Formula	Symmetry	Case	Functional	Result
Cr2O6Te(001)	P42/mnm, tetragonal	4.6 Å slab	r2SCAN+rVV10	magnetic moment 0.7 μB/atom
AgMg2Y	Cmcm, orthorhombic	Hf substituting for Y (Hf(Y)), 1 out of 8	HISS	density of states within about 0.4 eV of the Fermi level 0.488 states/eV per atom